When Pb in bcc Mo at the Σ = 3 symmetric tilt boundary, GB plane (112), rotation axis [1-10] (substituting on the most compressed Mo site, one solute atom per 0.73 nm²) is calculated with DFT (r2SCAN) (remark: this method missed its lab check), the segregation energy from a substitutional site in bulk Mo (negative if bound) is -0.06 eV.